First-principles data

compound	system	theory	remark	result
single Zn atom on freestanding 1H-MoSe2 monolayer with two adjacent Se column vacancies (four Se atoms missing)	at the transition state for crossing the sheet	r2SCAN+rVV10	-	vertical distance from the sheet midplane 0.00 angstrom; net Bader charge of Zn 0.23 e; Hirshfeld atomic spin moment, Zn 0.13 Bohr magnetons; net spin moment 2 Bohr magnetons; minimum Zn–Mo distance 2.42 angstrom; sheet deformation energy 0.58 eV
one Ru atom on free-standing pristine monolayer WSe2 in the 1H phase, under 4% biaxial tension	in the ground-state configuration	r2SCAN+rVV10	-	vertical distance from the sheet midplane 1.25 angstrom; net Bader charge of Ru -0.05 e; Hirshfeld atomic spin moment, Ru 0.00 Bohr magnetons; net spin moment 0 Bohr magnetons; minimum Ru–W distance 2.19 angstrom; minimum Ru–Se distance 2.38 angstrom
one Zr atom on free-standing pristine monolayer 1H-NbS2	at the transition state for passing through	rev-vdW-DF2	-	vertical distance from the sheet midplane 0.64 angstrom; net Bader charge of Zr 1.74 e; Hirshfeld atomic spin moment, Zr 0.00 Bohr magnetons; net spin moment 0 Bohr magnetons; minimum Zr–S distance 2.39 angstrom; minimum Zr–Nb distance 2.84 angstrom
lone Ni atom on free-standing graphene with a triangular tetravacancy (central C and its three neighbours missing) singly H-terminated at its 6 rim sites	at the transition state for crossing the sheet	r2SCAN+rVV10	-	vertical distance from the sheet midplane 0.53 angstrom; net Bader charge of Ni 0.51 e; Hirshfeld atomic spin moment, Ni 0.00 Bohr magnetons; net spin moment 0 Bohr magnetons; minimum Ni–C distance 1.88 angstrom; sheet deformation energy 0.87 eV
one Hf atom on free-standing monolayer 1T-PtSe2 with two Se vacancies, one in each face and as close as they can be	at its deepest site	r2SCAN+rVV10	a lower state that displaces an atom of the sheet isn't counted	vertical distance from the sheet midplane 0.23 angstrom; net Bader charge of Hf 1.96 e; Hirshfeld atomic spin moment, Hf 0.00 Bohr magnetons; net spin moment 0 Bohr magnetons; minimum Hf–Pt distance 2.40 angstrom; minimum Hf–Se distance 2.66 angstrom
isolated Ni atom on a suspended pristine 1T-PtS2 monolayer	at the transition state for crossing the sheet	r2SCAN+rVV10	-	vertical distance from the sheet midplane 0.08 angstrom; net Bader charge of Ni 0.64 e; Hirshfeld atomic spin moment, Ni 0.77 Bohr magnetons; net spin moment 0 Bohr magnetons; minimum Ni–S distance 2.11 angstrom; minimum Ni–Pt distance 2.28 angstrom
one Y atom on free-standing pristine monolayer 1H-WS2	where it lands	r2SCAN+rVV10	this method missed its lab check	vertical distance from the sheet midplane 3.48 angstrom
Al on free-standing graphene with an O_4 divacancy (O substituting rim carbons)	at the transition state for crossing the sheet	r2SCAN+rVV10	-	vertical distance from the sheet midplane 1.65 angstrom; net Bader charge of Al 0.99 e; minimum Al–O distance 1.86 angstrom; sheet deformation energy 1.79 eV
single Co atom on free-standing graphene with a C monovacancy whose 3 edge atoms are substituted by N	at the transition state for crossing the sheet	r2SCAN+rVV10	-	vertical distance from the sheet midplane 0.15 angstrom; net Bader charge of Co 0.94 e; Hirshfeld atomic spin moment, Co 1.94 Bohr magnetons; net spin moment 2 Bohr magnetons; minimum Co–N distance 1.71 angstrom; sheet deformation energy 1.67 eV
one Fe atom on free-standing pristine monolayer 1T-PtS2	where it lands	r2SCAN+rVV10	this method missed its lab check	vertical distance from the sheet midplane 2.17 angstrom
one Al atom on free-standing monolayer 1H-MoTe2 with two Te vacancies, one in each face and as close as they can be	at its deepest site	r2SCAN+rVV10	-	vertical distance from the sheet midplane 0.00 angstrom; net Bader charge of Al 1.15 e; Hirshfeld atomic spin moment, Al 0.05 Bohr magnetons; net spin moment 1 Bohr magnetons; minimum Al–Mo distance 2.55 angstrom
lone V atom on free-standing graphene with a triangular tetravacancy (central C and its three neighbours missing) singly H-terminated at its 6 rim sites	at the transition state for crossing the sheet	r2SCAN+rVV10	-	vertical distance from the sheet midplane 0.27 angstrom; net Bader charge of V 1.10 e; Hirshfeld atomic spin moment, V 2.97 Bohr magnetons; net spin moment 3 Bohr magnetons; minimum V–C distance 2.14 angstrom; sheet deformation energy 1.09 eV
one Cd atom on free-standing pristine graphene	where it lands	r2SCAN+rVV10	this method missed its lab check	vertical distance from the sheet midplane 3.36 angstrom
one Ir atom on free-standing monolayer h-BN with a single B vacancy, at 2% biaxial tension	at the transition state for crossing the sheet	r2SCAN+rVV10	-	vertical distance from the sheet midplane 0.01 angstrom; net Bader charge of Ir 0.91 e; Hirshfeld atomic spin moment, Ir 0.00 Bohr magnetons; net spin moment 0 Bohr magnetons; minimum Ir–N distance 1.82 angstrom; sheet deformation energy 0.71 eV
isolated Re atom on a suspended pristine 1T-PtS2 monolayer	at the transition state for crossing the sheet	r2SCAN+rVV10	-	vertical distance from the sheet midplane 0.49 angstrom; net Bader charge of Re 1.20 e; minimum Re–S distance 2.21 angstrom; minimum Re–Pt distance 2.55 angstrom; sheet deformation energy 7.08 eV
one Bi atom on free-standing pristine monolayer 1T-SnS2	where it lands	r2SCAN+rVV10	this method missed its lab check	vertical distance from the sheet midplane 2.61 angstrom
one Sr atom on free-standing graphene with a four-atom hole (one C and its three neighbours)	where it lands	r2SCAN+rVV10	this method missed its lab check	vertical distance from the sheet midplane 1.50 angstrom
Ga adatom on free-standing graphene with a tetravacancy (one C and its three nearest neighbours removed)	at the site where it adsorbs	r2SCAN+rVV10	this method missed its lab check	vertical distance from the sheet midplane 2.15 angstrom
one Mo atom on free-standing pristine monolayer 1T-HfSe2	where it lands	r2SCAN+rVV10	this method missed its lab check	vertical distance from the sheet midplane 2.19 angstrom
one Mn atom adsorbed on free-standing monolayer h-BN with a six-atom (one-ring) hole whose 6 rim atoms are each capped by one H	at the transition state for crossing the sheet	r2SCAN+rVV10	-	vertical distance from the sheet midplane 0.65 angstrom; net Bader charge of Mn 0.42 e; Hirshfeld atomic spin moment, Mn 4.68 Bohr magnetons; net spin moment 5 Bohr magnetons; minimum Mn–H distance 1.85 angstrom; minimum Mn–N distance 2.20 angstrom
1T-TiS2 monolayer, free-standing, with adjacent upper-face and lower-face S vacancies at minimum separation and one Co atom	at the transition state for crossing the sheet	r2SCAN+rVV10	-	vertical distance from the sheet midplane 1.12 angstrom; net Bader charge of Co 0.36 e; minimum Co–S distance 2.20 angstrom; minimum Co–Ti distance 2.57 angstrom; sheet deformation energy 0.44 eV
Cu on free-standing graphene with an N_4 divacancy (N substituting rim carbons)	at the site where it adsorbs	r2SCAN+rVV10	this method missed its lab check	vertical distance from the sheet midplane 0.00 angstrom
one He atom on free-standing graphene with a six-atom hole (one ring) whose 6 rim atoms each carry one H	in the physisorbed state	r2SCAN+rVV10	-	distance d from the membrane midplane 2.15 angstrom; lateral separation from the defect centre 0.03 angstrom; net Bader charge of helium 0.00 e; shortest distance between the guest He and the H atoms of the sheet 2.80 angstrom; maximum displacement of the membrane atoms 0.01 angstrom; total magnetic moment 0.00 Bohr magnetons
one Re atom on substrate-free monolayer 1H-TaS2 with one vacant Ta site	at the transition state for crossing the sheet	rev-vdW-DF2	the top is a crossing of two electronic states	vertical distance from the sheet midplane 1.93 angstrom; net Bader charge of Re 0.95 e; Hirshfeld atomic spin moment, Re 1.31 Bohr magnetons; net spin moment 0.79 Bohr magnetons; minimum Re–S distance 2.20 angstrom; sheet deformation energy 0.91 eV